DFT results

Within r2SCAN meta-GGA, RaIF (space group P4/nmm) (temperature: 300) is found to have a Γ<sub>4ph</sub>/Γ<sub>total</sub> of heat-carrying phonons at 300 K (r2SCAN, BTE) of 21 % and a Λ at κ<sub>cum</sub>/κ<sub>L</sub> = 0.5 (r2SCAN phonon BTE, 300 K) of 9.0 nm. W<sub>4</sub>YNa<sub>5</sub>O<sub>16</sub> (space group I4<sub>1</sub>/a) (temperature: 300) was studied in r2SCAN meta-GGA, where its Γ<sub>4ph</sub>/Γ<sub>total</sub> of heat-carrying phonons at 300 K (r2SCAN, BTE) equals 10 % and its Λ at κ<sub>cum</sub>/κ<sub>L</sub> = 0.5 (r2SCAN phonon BTE, 300 K) equals 10.0 nm. VO<sub>5</sub>P (space group P4/n) was studied in r²SCAN+rVV10, where its Γ<sub>4ph</sub>/Γ<sub>total</sub> of heat-carrying phonons at 300 K (r2SCAN, BTE) equals 7 % and its κ<sub>lat</sub> along the highest-conductivity axis (T = 300 K, r2SCAN+rVV10) equals 13.5 W/m-K. Mg<sub>2</sub>BaSb<sub>2</sub> (space group P-3m1) was studied in r²SCAN+rVV10, where its Γ<sub>4ph</sub>/Γ<sub>total</sub> of heat-carrying phonons at 300 K (r2SCAN, BTE) equals 12 % and its highest principal lattice thermal conductivity (LTC) at 300 K from an r2SCAN phonon BTE calculation equals 7.68 W/m-K. Within r2SCAN meta-GGA, Ba<sub>3</sub>RhC<sub>3</sub>N<sub>3</sub> (space group P6<sub>3</sub>/m) is found to have a Γ<sub>4ph</sub>/Γ<sub>total</sub> of heat-carrying phonons at 300 K (r2SCAN, BTE) of 30 %. Within r²SCAN+rVV10, CdHg<sub>2</sub>Te<sub>2</sub>I<sub>2</sub> (space group I2<sub>1</sub>2<sub>1</sub>2<sub>1</sub>) (temperature: 300) is found to have a Γ<sub>4ph</sub>/Γ<sub>total</sub> of heat-carrying phonons at 300 K (r2SCAN, BTE) of 35 % and a Λ at κ<sub>cum</sub>/κ<sub>L</sub> = 0.5 (r2SCAN phonon BTE, 300 K) of 9.6 nm. Within r2SCAN meta-GGA, half-Heusler PdScSb (temperature: 300) is found to have a Γ<sub>4ph</sub>/Γ<sub>total</sub> of heat-carrying phonons at 300 K (r2SCAN, BTE) of 6 %, a Λ at κ<sub>cum</sub>/κ<sub>L</sub> = 0.5 (r2SCAN phonon BTE, 300 K) of 61.0 nm and a lattice thermal conductivity enhancement on isotopic purification at 300 K (r2SCAN) of 3.1 %. Within r²SCAN+rVV10, Cs<sub>2</sub>GeSbAs (space group P-1) (temperature: 300) is found to have a Γ<sub>4ph</sub>/Γ<sub>total</sub> of heat-carrying phonons at 300 K (r2SCAN, BTE) of 11 % and a Λ at κ<sub>cum</sub>/κ<sub>L</sub> = 0.5 (r2SCAN phonon BTE, 300 K) of 11.9 nm. SrZnF4 (space group I41/a) (temperature: 300) was studied in r2SCAN meta-GGA, where its Γ<sub>4ph</sub>/Γ<sub>total</sub> of heat-carrying phonons at 300 K (r2SCAN, BTE) equals 18 % and its Λ at κ<sub>cum</sub>/κ<sub>L</sub> = 0.5 (r2SCAN phonon BTE, 300 K) equals 6.4 nm. delafossite AgRhO2 (space group R-3m) (temperature: 300) was studied in r2SCAN meta-GGA, where its Γ<sub>4ph</sub>/Γ<sub>total</sub> of heat-carrying phonons at 300 K (r2SCAN, BTE) equals 16 %, its Λ at κ<sub>cum</sub>/κ<sub>L</sub> = 0.5 (r2SCAN phonon BTE, 300 K) equals 91.3 nm and its lattice thermal conductivity enhancement on isotopic purification at 300 K (r2SCAN) equals 1.0 %. NbSeCl (space group P-3m1) (temperature: 300) was studied in r²SCAN+D4, where its Γ<sub>4ph</sub>/Γ<sub>total</sub> of heat-carrying phonons at 300 K (r2SCAN, BTE) equals 3 % and its Λ at κ<sub>cum</sub>/κ<sub>L</sub> = 0.5 (r2SCAN phonon BTE, 300 K) equals 71.0 nm. PaLuO<sub>4</sub> (space group P4/mmm) (temperature: 300) was studied in r2SCAN meta-GGA, where its Γ<sub>4ph</sub>/Γ<sub>total</sub> of heat-carrying phonons at 300 K (r2SCAN, BTE) equals 4 % and its Λ at κ<sub>cum</sub>/κ<sub>L</sub> = 0.5 (r2SCAN phonon BTE, 300 K) equals 8.6 nm. Within r²SCAN+rVV10, ZrPtSe<sub>4</sub> (space group P-3m1) (temperature: 300) is found to have a Γ<sub>4ph</sub>/Γ<sub>total</sub> of heat-carrying phonons at 300 K (r2SCAN, BTE) of 6 % and a Λ at κ<sub>cum</sub>/κ<sub>L</sub> = 0.5 (r2SCAN phonon BTE, 300 K) of 90.8 nm. CuZn2GaS4 (space group Pmn21) (temperature: 300) was studied in r2SCAN meta-GGA, where its Γ<sub>4ph</sub>/Γ<sub>total</sub> of heat-carrying phonons at 300 K (r2SCAN, BTE) equals 15 % and its Λ at κ<sub>cum</sub>/κ<sub>L</sub> = 0.5 (r2SCAN phonon BTE, 300 K) equals 330.7 nm. Within r2SCAN meta-GGA, BiAuAs<sub>6</sub>P<sub>8</sub> (space group Pnma) (temperature: 300) is found to have a Γ<sub>4ph</sub>/Γ<sub>total</sub> of heat-carrying phonons at 300 K (r2SCAN, BTE) of 18 % and a Λ at κ<sub>cum</sub>/κ<sub>L</sub> = 0.5 (r2SCAN phonon BTE, 300 K) of 5.0 nm. LaSeBr (space group P2<sub>1</sub>/c) was studied in r²SCAN+rVV10, where its Γ<sub>4ph</sub>/Γ<sub>total</sub> of heat-carrying phonons at 300 K (r2SCAN, BTE) equals 14 % and its highest principal lattice thermal conductivity (LTC) at 300 K from an r2SCAN phonon BTE calculation equals 1.51 W/m-K.